RPBE predicts that substitutional Al on Si sites at the MoSi$_2$(110)/TiN(111) interface (tetragonal MoSi$_2$, Ti-terminated TiN) (0.71 nm² of interface per solute atom, surface cell ratio 4:9, relative rotation 0.1°, residual TiN strain 0.9% / 0.6%) (remark: not checked against measurements; an idealized interface, with no sites tried inside the TiN) has an E$_{seg}$ at the most stable segregation site, relative to a substitutional site in bulk MoSi$_2$ (negative if bound) of 0.00 eV.